Formula & Space group & System & Functional & Remark & Result \\
\hline
SrGe3Si & I4mm & - & r2SCAN meta-GGA & - & phonon-limited resistivity at 300 K 20.2 μΩ cm \\
intermetallic Ag2CuAl3 & P3m1 & - & GGA-PBEsol & - & resistivity times mean free path, ρλ (in the basal plane) 9.790 10⁻¹⁶ Ω m²; resistivity times mean free path, ρλ (along c) 13.71 10⁻¹⁶ Ω m²; Poisson's ratio (Hill average) 0.317; longitudinal speed of sound in a polycrystal 5.105 km/s; transverse speed of sound in a polycrystal 2.643 km/s; elastic Debye temperature 354.6 K \\
ZrPdGeSi & Pmn2_1 & - & vdW-DF-cx & doubtful: it includes the strain energy of another functional's geometry & formation energy -0.61 eV per atom \\
LiFe2IO6 & R3 & - & HSE06 hybrid DFT & - & lowest optical phonon at the zone centre (negative if imaginary) 51.30 cm⁻¹ \\
Y5ScSe3S3 & Cm & - & r2SCAN+rVV10 & - & density of states within about 0.4 eV of the Fermi level 0.244 states/eV per atom; energy of mixing from Sc2SeS and Y2SeS in the R3m structure 18.74 meV/atom \\
intermetallic Fe2PtPd & P4/mmm & - & r2SCAN meta-GGA & - & volume 13.8 Å³ per atom \\
LaAuSeTe & R-3m & - & HSE06 hybrid DFT & doubtful & calculated smallest direct gap 0.376 eV \\
intermetallic PtCuAl6 & P4/mmm & - & M06-SX & - & density of states within about 0.2 eV of the Fermi level 0.305 states/eV per atom \\
intermetallic Pt2Ag3 & Immm & - & GGA-PBEsol & - & density of states within about 0.2 eV of the Fermi level 0.457 states/eV per atom \\
ordered AlSiAs0.25P0.75 & Cm & - & SOGGA & doubtful: it includes the strain energy of another functional's geometry & energy of mixing from AlSiP and AlSiAs in the P3m1 structure 0.132 meV/atom \\
BaRaCaSeO6 & F-43m & - & HSE06 hybrid DFT & - & calculated band gap 4.07 eV \\
Ba2ZnSi & Amm2 & - & PBEsol+D3(BJ) & - & density of states within about 0.2 eV of the Fermi level 0.748 states/eV per atom; mean Fermi velocity 1.740 10⁵ m/s \\
RbCaSbI6 & P312 & (0001) biaxial strain, ε = -0.75% & HSE06 hybrid DFT & without LO-TO splitting & highest zone-center phonon 187 cm⁻¹ \\
Pt3PdSi2 & Cm & - & r2SCAN meta-GGA & - & formation energy -0.74 eV per atom \\
In2AlAsSb2 & Imm2 & - & r2SCAN meta-GGA & - & highest zone-centre vibration of the computed cell 318.4 cm⁻¹ \\
BaZnAsI & R-3m & - & PET-OMat-S+D3(BJ) (machine-learned potential) & - & lowest optical phonon at the zone centre (negative if imaginary) 23.39 cm⁻¹ \\